First-principles data

At the SOGGA level, the (110) surface of VCr3 (Cmcm) (9.3 Å film) shows a density of states within about 0.2 eV of the Fermi level of 0.840 states/eV per atom.
According to HSE06 hybrid DFT, the (10-11) surface of MgAg3Ga3 (R-3) (12.2 Å film) has a density of states within about 0.2 eV of the Fermi level of 0.284 states/eV per atom.
According to HSE06 hybrid DFT, a (110)-oriented slab of TaAuAg (about 8 Å thick, with Mg for the outermost Ag) has a density of states within about 0.2 eV of the Fermi level of 0.376 states/eV per atom.
At the r2SCAN+rVV10 level, the (11-20) surface of AgCrTe2 (R-3m) (5.9 Å film) shows a density of states within about 0.2 eV of the Fermi level of 0.233 states/eV per atom, a spin polarisation near the Fermi level of 96.75 % and a largest spin moment on one atom of 3.557 μB.
At the r2SCAN+rVV10 level, the (1 0 0) Mn4GaAl5 surface (C2/m, #12) (11.8 Å film) shows a density of states within about 0.2 eV of the Fermi level of 0.514 states/eV per atom, a spin polarisation near the Fermi level of -28.04 % and a largest spin moment on one atom of 4.047 μB.
At the optB88-vdW level, the (0 1 0) CaMg5Ag2 surface (Immm, #71) (8.7 Å film) (remark: doubtful) shows a density of states within about 0.2 eV of the Fermi level of 0.571 states/eV per atom.
According to DFT (PBEsol), the (100) surface of UIrSi3 (I4mm) (8.2 Å film) has a density of states within about 0.2 eV of the Fermi level of 1.502 states/eV per atom, a spin polarisation near the Fermi level of 75.47 % and a largest spin moment on one atom of 2.060 μB.
According to DFT (PBEsol), the (0 0 1) Ti2Te surface (I4/mmm, #139) (13.1 Å film) has a density of states within about 0.2 eV of the Fermi level of 1.332 states/eV per atom.